DFT results

[HSE06-D3//r2SCAN+rVV10] GaMe3 adsorbed on diamond(100)-(2×1), with one H on each dimer atom, undissociated, 0.99 molecules/nm² (remark: not checked against measurements): adsorption energy (negative if bound) = -0.48 eV
[PBE0-D3(BJ)] gas-phase reaction Hf(GeH3)(NMe2)3 → Hf(NMe2)3 + GeH3: Hf-Ge distance to the leaving ligand in the reactant = 2.760 Å, total Wiberg-Mayer bond order to the leaving ligand = 0.76, relaxed force constant of the bond that breaks = 103 N/m, Bader charge on the leaving ligand in the reactant = -0.57 e, electronic dissociation energy to unrelaxed fragments = 318 kJ/mol
[LAK on r2SCAN geometries] a-InGaZnO4, O atom (bonded to 2 In and 2 Ga; 3.28 Å from the defect) at an O vacancy (charge +2; the missing O was bonded to 1 In, 1 Ga and 2 Zn; nearest metals Zn at 1.9 Å, Ga at 2.1 Å, Zn at 2.5 Å, In at 3.0 Å and Ga at 3.1 Å) (remark: such values missed their lab check; a learned potential made the glass; the sign means little, as η is near 1): quadrupole coupling C_Q of ¹⁷O = -3.05 MHz
[r2SCAN+rVV10] hydrogenated amorphous silicon carbonitride (a-SiCN:H, 39 at.% H, Si36N22C28H54 cell), reaction Si-CH3 + CH3OH → Si-OCH3 + CH4 of one molecule with one Si-CH3 bond, at the bond site of the lowest-energy saddle point identified (remark: barely checked against measurements; the glass is a bond-switching model; probably about 0.2 eV too low, to judge by coupled cluster on molecules): activation barrier (from the molecule's lowest state beside the bond) = 1.70 eV
[r2SCAN+rVV10] zinc blende AlN doped with 33.3% Y on the cation sites, zero pressure, one Al32Y16N48 SQS: mean Bader charge of Al = 2.48 e, mean Bader charge of Y = 1.94 e, mean Bader charge of N = -2.30 e
[r2SCAN+rVV10] (100) silicon with a 2×1 dimer reconstruction and every dimer atom singly F-terminated, etch step (*Si)SiF3 + HCl(g) → *SiH + SiClF3(g) (HCl breaking the last Si-Si back bond; once the site has reacted with 2 F2), A_cell = 1.18 nm² (remark: this method missed its lab check on barriers; may include the relief of strain in an etched pit): reverse barrier (from the adsorbed products) = 2.85 eV
[r²SCAN] Ir (Fm-3m), interstitial nitrogen paired with off-centre substitutional oxygen on the iridium site, supercell: 108 sites, separation: 5.10 Å, shared host neighbors: none, Ir neighbors: 4 for N, 3 for O (remark: not checked against measurements; may include binding to the vacancy beside O; the interaction reaches far, so further shells and periodic images may matter): binding energy (positive if they attract) = 0.240 eV
[rev-vdW-DF2 + harmonic transition-state theory] H migration toward the interior of Al3Sc at its Al/Sc-terminated (111) facet, H coverage 1.1 × 10¹⁴ cm⁻², on-surface → subsurface (to 2.15 Å depth), lowest-energy site for each, w/o tunneling (remark: not checked against measurements): log10 of the rate constant in s⁻¹ (200 °C) = 6.6, log10 of the rate constant in s⁻¹ (300 °C) = 7.8, log10 of the rate constant in s⁻¹ (400 °C) = 8.7
[transition-state theory on ωB97M-V//r2SCAN+rVV10] amorphous SiO2 with 4.1 OH per nm², reaction C4H10O3P* + H2O → BuPO3H2 + OH* at a full inhibitor layer of butylphosphonic acid (bound by BuPO3H2 + OH* → PC4H10O3* + H2O; 3.4 per nm²), 1.45 nm² cell, gas at 10 Pa (remark: r2SCAN+rVV10 missed its lab check on layers' densities and losses; one patch of a glass that a learned potential made; the loss may only thin the layer; the saddle covers only part of the step; the slab has a lower form; the top comes before the co-reactant splits): log10 of the net rate per site in s⁻¹, ignoring competing reactions (150 °C) = -6.2, log10 of the net rate per site in s⁻¹, ignoring competing reactions (250 °C) = -4.8, log10 of the net rate per site in s⁻¹, ignoring competing reactions (350 °C) = -3.9, log10 of the net rate per site in s⁻¹, ignoring competing reactions (450 °C) = -3.2
[r2SCAN+rVV10//rev-vdW-DF2] adsorbed AlH3(N(CH3)3) on Ru(0001) (remark: the same calculation in rev-vdW-DF2 missed its lab check): adsorption energy (negative if bound) = -4.76 eV, formation energy (against Al(s), CH4(g), NH3(g) and H2(g)) = -1.83 eV
[r²SCAN] substitutional N on an O site with added H near the amorphous HfO2/amorphous InGaZn4O7 interface, d_int = 6.7 Å (in a-InGaZn4O7, from interface #1) (remark: one site in one model; one charge is only metastable; the glass itself may hold the carrier; the passivant doesn't stay bonded at the defect; the same calculation in HSE06 missed its lab check): transition level above valence band of amorphous InGaZn4O7 (+1/0) = -0.03 eV
[RPBE//rev-vdW-DF2] the reaction SiHCl2* → SiHCl* + Cl* on Si-terminated Mo5Si3(110): activation barrier from the adsorbed reactant = 0.82 eV
[binary-encounter-Bethe (BEB) theory on Hartree-Fock orbitals with an ωB97M-V threshold] gaseous GeH2Cl2, name: dichlorogermane: peak total electron-impact ionization cross section = 9.95 Å²
[ωB97X-D3(BJ)] gaseous WCl5(OiPr)⁺, doublet, cation of: pentachloro(isopropoxo)tungsten (remark: the ion is at best metastable): Hirshfeld charge on the W atom = 0.65 e, least positive Hirshfeld charge on one Cl atom = -0.03 e, most positive Hirshfeld charge on one Cl atom = 0.07 e, Hirshfeld charge on the isopropoxo ligand = 0.26 e, Hirshfeld spin population on the W atom = 0.01, lowest Hirshfeld spin population on one Cl atom = 0.00
[binary-encounter-Bethe (BEB) theory on Hartree-Fock orbitals with an ωB97M-V threshold] gaseous ReBr4, name: rhenium tetrabromide (remark: not checked against measurements; Hartree-Fock's electronic state may differ from DFT's): total electron-impact ionization cross section at 10 eV = 0.144 Å², total electron-impact ionization cross section at 12 eV = 0.618 Å², total electron-impact ionization cross section at 15 eV = 3.18 Å², total electron-impact ionization cross section at 20 eV = 8.24 Å², total electron-impact ionization cross section at 30 eV = 14.3 Å², total electron-impact ionization cross section at 50 eV = 18.6 Å²
[r²SCAN] a-In–Ga–Zn–O with cation ratio In:Ga:Zn = 5:1:3, O atom (bonded to 2 In and 2 Zn; to 3 In and 2 Zn without the defect; 3.66 Å from the defect) at interstitial H (charge -1; as a hydroxyl; nearest metals Ga at 2.4 Å, Ga at 2.6 Å, Zn at 2.6 Å, In at 2.7 Å and In at 2.8 Å) (remark: not checked against measurements; a learned potential made the glass; it may ionize in a larger cell; metals trap two of the electrons, and in HSE06 such forms are almost never as stable as charge +1; includes a lasting rearrangement of the glass; without the cell's charged background, about 0.2 eV higher per unit of positive charge; with the core hole its sign may differ): initial-state O 1s binding-energy shift (relative to its element's mean in the defect-free film) = 0.04 eV, initial-state O 1s binding-energy shift (relative to the same atom without the defect) = -0.28 eV
[HSE06-D3(BJ)//r2SCAN+rVV10] amorphous Si3N4 with 4.3 NH2 and 4.3 NH per nm², carrying the product of N-H* + Ru(C6H6)(chd) → N-Ru(C6H6)(chd·H)*, reaction Ru(C6H6)(chd·H)* + H2 → Ru(chd·H)(H2)* + C6H6 (with the co-reactant's H-H bond parted), in-plane cell area 1.16 nm² (remark: not checked against measurements; its edge-sharing tetrahedra may be unusually reactive; one patch of a glass that a learned potential made; the precursor's own reaction is doubtful; the slab has a lower form): reaction energy (from the separated reactants to the adsorbed products) = -0.49 eV, reaction energy (from the separated reactants to the separated products) = 0.52 eV, desorption energy of the gaseous product = 1.01 eV
[ωB97M-V/C-PCM//B3LYP-D4] breaking of the Ge-Si bond in a cluster model of SiGe, GeH(OH)2-SiH3, on reaction with F⁻ in the aqueous phase, extra explicit waters: 3, etchant: 1 M, mechanism: associative (remark: this method missed its lab check; the change with temperature is unreliable; ωB97M-V's barriers for Ge and SiGe are far above those from measured etch rates): log10 of the Eyring rate per bond in s⁻¹ (80 °C, 1 mol/L of etchant) = -6.7
[PBE0-D3(BJ)//ωB97X-D3(BJ)] gas-phase dissociative electron attachment e⁻ + nBuOH → CH2CH2OH + C2H5⁻, parent molecule: 1-butanol (remark: not checked against measurements): thermochemical threshold energy at 0 K = 3.97 eV
[rev-vdW-DF2] AlCl2 adsorbed on Al-terminated γ-TiAl(110) (remark: this method missed its lab check): formation energy (against Al(s), HCl(g) and H2(g)) = -3.51 eV
[r²SCAN] a-In–Ga–Zn–O with cation ratio In:Ga:Zn = 3:1:2, O atom (bonded to 1 In, 1 Ga and 1 Zn; 3.79 Å from the defect) at interstitial H (charge -1; as a hydroxyl; nearest metals Zn at 2.3 Å, Zn at 2.5 Å, In at 2.8 Å, In at 2.8 Å and Zn at 2.9 Å) (remark: not checked against measurements; a learned potential made the glass; it may ionize in a larger cell; metals trap two of the electrons, and in HSE06 such forms are almost never as stable as charge +1; without the cell's charged background, about 0.2 eV higher per unit of positive charge; with the core hole its sign may differ): initial-state O 1s binding-energy shift (relative to its element's mean in the defect-free film) = 0.03 eV, initial-state O 1s binding-energy shift (relative to the same atom without the defect) = 0.26 eV
[r2SCAN-D4//ωB97X-D3(BJ)] gaseous IrCp(PMe3), name: (cyclopentadienyl)(trimethylphosphine)iridium (remark: not checked against measurements): vertical ionization energy = 6.05 eV, adiabatic ionization energy = 5.84 eV, vertical electron affinity = 0.36 eV, adiabatic electron affinity = 0.72 eV, anion vertical detachment energy = 0.90 eV
[scalar-relativistic CCSD(T)] an isolated pair of neutral Ga and Mo atoms, lowest electronic state found, head-on collision, by centre-of-mass energy (remark: not checked against measurements): distance of closest approach (at 1000 eV) = 0.613 Å
[ωB97X-D3(BJ)] reactant complex of the gas-phase abstraction Ir(MeCp)(cod) + H → Ir(cyclo[CH2CH2CHCHCH2CHCHCH])(MeCp) + H2, doublet; cod: 1,5-cyclooctadiene: entropy at 298 K and 1 bar relative to the separated reactants = -61.6 J/(mol K), total Hirshfeld charge on the first reactant's atoms = -0.02 e, net spin population on the first reactant's atoms = 0.02
[DD-r2SCAN] 4H-SiC, Os incorporated on the Si sublattice, lowest-energy structure taken separately for each charge (remark: not checked against measurements): relaxation volume (charge +1, Fermi level at the valence band top) = 5.6 Å³, relaxation volume (charge +1, Fermi level at the conduction band bottom) = 6.1 Å³, slope of the formation energy with tensile biaxial strain in the (001) plane (charge +1, Fermi level at the valence band top) = -199 meV/%, slope of the formation energy with tensile strain under uniaxial stress along [100] (charge +1, Fermi level at the valence band top, minimum over orientations) = -84 meV/%, slope of the formation energy with tensile strain under uniaxial stress along [100] (charge +1, Fermi level at the valence band top, maximum over orientations) = -70 meV/%
[RPBE//r2SCAN+rVV10] (110)-oriented W with a (2×1) superstructure of O in threefold hollows (one O per two surface W atoms), (dimethylamino)trimethylsilane adsorbed, in-plane cell area 1.13 nm² (remark: not checked against measurements): molecular adsorption energy (negative if bound) = 0.49 eV
[r2SCAN+rVV10//rev-vdW-DF2] step in which adsorbed Al(CH3)2Cl2 and adsorbed Rh(PF3)2 react to give adsorbed Rh(CH3)(PF3)2 and adsorbed Al(CH3)Cl2 on Al/Rh-terminated RhAl(110) (remark: this method puts whole depositions too far uphill): reaction energy (each species adsorbed separately) = 0.04 eV
[DD-r2SCAN] baddeleyite-type HfO2, S incorporated on the O sublattice, 3-coordinate O site, mean O–Hf bond length 2.08 Å, spin-only moments 1 μB (charge +5) and 0 μB (charge +4) (remark: it has rearranged away from the named sites; one charge is never the lowest (negative U); the same atoms are lower as another defect; an unsure charge correction; the host itself traps this carrier about as well): transition level above valence band (+5/+4) = 0.72 eV, transition level below conduction band (+5/+4) = 5.86 eV
[binary-encounter-Bethe (BEB) theory on Hartree-Fock orbitals with an ωB97M-V threshold] gaseous SiH4, name: silane (remark: not checked against measurements): total electron-impact ionization cross section at 15 eV = 0.789 Å², total electron-impact ionization cross section at 20 eV = 2.19 Å², total electron-impact ionization cross section at 30 eV = 4.03 Å², total electron-impact ionization cross section at 50 eV = 5.11 Å², total electron-impact ionization cross section at 70 eV = 5.12 Å², total electron-impact ionization cross section at 100 eV = 4.73 Å²
[ωB97M-V without VV10//ωB97X-D3(BJ)] gaseous iPrCp, name: isopropylcyclopentadienyl radical (remark: not checked against measurements): mean static electronic polarizability = 14.3 Å³
[RPBE on r2SCAN geometries] NiSi (Pnma), In migration by the vacancy mechanism, on Si's site, paired with a vacancy of Si, axes b < a < c, rich limits set by the pure elements or spontaneous vacancies, ignoring other compounds (remark: the same calculation in r2SCAN missed its lab check; an upper bound; diffusion in real samples may be far faster): activation energy of diffusion with equilibrium vacancies (Ni-rich) = 1.75 eV, activation energy of diffusion with equilibrium vacancies (Si-rich) = 2.68 eV
[RPBE//r2SCAN+rVV10] NiO (100) surface, no adsorbates, reaction Ni* + Al(CH3)3(g) → [1 Al in Ni's place, with 1 CH3 adsorbed]* + Ni(CH3)2(g) at a top Ni atom (originally bonded to 5 O), 1.38 nm² slab cell (remark: not checked against measurements; another spin state is close in energy): reaction energy of the conversion = -0.96 eV